Q: What does PET-MAD-S 1.6 (machine-learned potential) give for rubidium potassium thallium bromide (RbKTl<sub>2</sub>Br<sub>4</sub>) in P2/m?
A: The Debye temperature from elastic constants is 120.8 K.

Task: estimate the PBEsol result for VCu<sub>3</sub>Se<sub>3</sub>Te in R3m.
Answer: Debye temperature from elastic constants 238.4 K

Q: What does PET-MAD-S 1.6+D3(BJ) (machine-learned potential) give for Cu<sub>2</sub>AgFrTeSe in Cm ((1,1) superlattice) (remark: doubtful: it relaxed to a cell whose proportions differ from the given one's by over 8%)?
A: The Debye temperature from elastic constants is 118.3 K.

Q: What does PBEsol give for In2PSb in I-42d?
A: The Debye temperature from elastic constants is 234.3 K.

Q: What does PET-OMAD-S (machine-learned potential) give for In5As4Sb in Imm2?
A: The Debye temperature from elastic constants is 220.0 K.

Q: What does SevenNet-l3i5 (machine-learned potential) give for Sc2InAl3N6 in Pm?
A: The Debye temperature from elastic constants is 692.9 K.

Task: estimate the HSE06 result for LaCuGa<sub>2</sub> intermetallic in R-3m.
Answer: Debye temperature from elastic constants 315.0 K

Q: What does PBEsol give for niobium boride (NbB) in Pnma?
A: The Debye temperature from elastic constants is 769.8 K.
Experiment gives NbB (Cmcm) a Debye temperature of 566 K (0 K).